According to r2SCAN+rVV10, HgPaCl4 in Imma has a m(Pa) of 0.91 μB.
According to r2SCAN+rVV10, tetragonal Ba₂Ca₂P₂S in I4/mmm has a conduction-band density-of-states effective mass of 0.43 m₀, a conduction band effective density of states N_c at 300 K of 7.2e+18 cm⁻³, an energy of the next conduction band above the lowest one of 0.87 eV, a hole effective mass m_p* of 0.78 m₀, a hole DOS mass m_dh of 2.2 m₀ and an effective density of states in the valence band at 300 K of 8.3e+19 cm⁻³.
At the r2SCAN+rVV10 level, triclinic C₆H₃B₃F₉K₃ in P1̄ shows a C44 of 12.9 GPa, a C55 of 9.2 GPa, a C66 of 9.4 GPa, a C14 of 1.5 GPa, a C15 of -3.6 GPa and a C16 of -1.0 GPa.
According to DFT-r2SCAN, monoclinic Ga₃Mg₃Pd in C2/m has a V_zz at the Pd nucleus of -5.61 ×10²¹ V/m², an asymmetry parameter η of the Pd EFG tensor of 0.72, a Pd quadrupolar coupling magnitude of 89.6 MHz and a highest Pd NQR frequency of 24.8 MHz.
According to r2SCAN+rVV10, chalcopyrite AgGaSe₂ has an electron effective mass m* of 0.11 m₀.
According to DFT-r2SCAN, orthorhombic Pd₄Sr₃Zn₄ in Immm has a plasma energy ħω_p of 4.18 eV, an rms Fermi velocity ⟨v_F²⟩^(1/2) of 6.32 ×10⁵ m/s, a resistivity–mean free path product (ρλ) of 18.7 ×10⁻¹⁶ Ω m², a lowest Drude plasma frequency of 3.57 eV, a maximum Drude plasma frequency of 4.67 eV and a product of bulk resistivity and mean free path (ρ_0λ) along the optimal axis of 14.5 ×10⁻¹⁶ Ω m².
At the r2SCAN+U level, PbLaFe2O6 in Imm2 shows a minimum iron–oxygen bond distance d_min of 1.96 Å, a minimum lanthanum–oxygen bond distance d_min of 2.45 Å and a minimum lead–oxygen bond distance d_min of 2.55 Å.
At the DFT-r2SCAN level, cubic AlMnRuW in F4̄3m shows a computed energy band gap of 0.00 eV.
According to r2SCAN+U, monoclinic Ca₂O₈V₃ in C2/m has an incompressibility of 132 GPa.
At the DFT-r2SCAN level, Li2CuPdO4 in P2/m shows a spacing between the uppermost valence band and the next one of like spin of 0.06 eV.
At the DFT-r2SCAN level, tetragonal In₂MgTi in P4/mmm shows a mean atoms-in-molecules (AIM) charge on Mg of 1.52 e, a mean atoms-in-molecules (AIM) charge on Ti of 0.83 e and a mean atoms-in-molecules (AIM) charge on In of -1.17 e.
According to r2SCAN+rVV10, rhombohedral CaCe₃Rb₄S₈ in R3̄m has a degree of transport spin polarisation of 100 %.
At the DFT-r2SCAN level, La3Cu3As4 in I-43d shows an energy spacing of the two uppermost valence bands of 0.00 eV.
According to DFT-r2SCAN, orthorhombic La₂NNi in Cmcm has an ε_2^inter(3 eV) of 9.5 and an ε_2^inter(5 eV) of 6.6.
According to r2SCAN+U+rVV10, Fr3FeCl5 in I4/mcm has a computed direct band gap of 2.93 eV and a computed electronic band gap E_g with SOC included of 2.91 eV.
At the DFT-r2SCAN level, tetragonal Mn₄NbP₂ in P4₂/mnm (remark: With all its spins parallel, the crystal lies 71 meV per spin above this order in r2SCAN, which is far less than in the model. So its spins don't follow the model, and none of these values can be relied on) shows a mean atomic spin moment of manganese including its induced spin density of 2.12 μB.
At the DFT-r2SCAN level, orthorhombic O₇TeY₃ in Cmcm shows a volume per atom of 13.6 Å^3/atom.
According to DFT-HSE06, triclinic As₂F₁₄H₂Hg in P1̄ has a computed direct band gap of 6.03 eV, a computed electronic band gap E_g with SOC included of 5.88 eV and a computed E_g^dir (with SOC) of 5.89 eV.
According to r2SCAN+rVV10, triclinic C₁₆H₁₃BrO in P1̄ has a computed energy band gap of 2.51 eV.
At the DFT-r2SCAN level, tetragonal AgOTiZr₂ in P4/mmm shows a 4d-projected electron count per Zr site in the occupied bands of 3.1, a DOS-weighted average of E − E_F over occupied Zr 4d states of -1.95 eV, a 3d-projected electron count per Ti site in the occupied bands of 2.8, a DOS-weighted average of E − E_F over occupied Ti 3d states of -1.49 eV, a 4d-projected electron count per Ag site in the occupied bands of 9.7 and a DOS-weighted average of E − E_F over occupied Ag 4d states of -5.19 eV.
At the r2SCAN+rVV10 level, hexagonal O₆Rb₈Sn in P6₃cm shows a hull distance of 24 meV atom⁻¹, a cohesion energy of 3.24 eV/atom, a theoretical density of 4.19 g/cm3 and an energy of formation including the spin-orbit interaction of -1.430 eV/atom.
According to r2SCAN+rVV10, rhombohedral BiNaSTe in R3m has a volume per atom of 27.7 Å^3/atom.
At the DFT-r2SCAN level, monoclinic Al₁₂GaMg₁₆ in Cm shows a V_zz at the Ga nucleus of 2.75 ×10²¹ V/m², an asymmetry parameter η of the Ga EFG tensor of 0.45, a Ga quadrupolar coupling magnitude of 11.4 MHz and a highest Ga NQR frequency of 5.86 MHz.
According to DFT-r2SCAN, cubic AlO₆RhSr₂ in Fm3̄m has a color coordinate L* of 39, an a* of 9, a colour coordinate b* of 5 and a CIE 1976 a,b chroma of 11.